Compound  Symmetry  Method  Remark  Formation energy from the elements [eV/atom]
tetragonal SrAg₄  I4/mmm  AM05  doubtful: it includes the strain energy of another functional's geometry  -0.07
tetragonal CaHfNbIr₂  I4̄m2  revTPSS  -  -0.48
monoclinic MgCdPb₄S₂Se₄  Cm  r²SCAN  -  -0.80
monoclinic Sr₆S₅Se  C2/m  HSE  -  -2.30
cubic Y₆InSnC₂  Fm3̄m  r²SCAN+SOC  -  -0.80
tetragonal Hf₂AuAg₃  P4mm  r²SCAN+rVV10  -  -0.16
triclinic Zn₂SiGePAs₃  P1  MACE-MPA-0+D3(BJ) (machine-learned potential)  -  -0.17
orthorhombic BaMgZn₂  Amm2  MACE-MPA-0 (machine-learned potential)  -  -0.10
orthorhombic V₅Ni  Cmmm  SevenNet-l3i5 (machine-learned potential)  -  -0.05
orthorhombic Cd₄MgSe₄Te  Imm2  HSE  -  -0.83
tetragonal KHI₂  I4/mcm  LDA  -  -1.07
orthorhombic CdSb₂  Pna2₁  PBEsol+D3(BJ)  doubtful: it includes the strain energy of another functional's geometry  0.17